Computed values

compound; space group; system; method; DOS within ~0.4 eV of E_F [states/eV per atom]
intermetallic Sr₂Rh₃Sn; R-3m; Na_{Sr}, 1 in every 8 substituted; rev-vdW-DF2; 0.779
intermetallic Ca₃Ag₇Zn₂; C2/m; V_{Zn}⁰, calculated in a cell of 36 atoms; DFT-r2SCAN; 0.451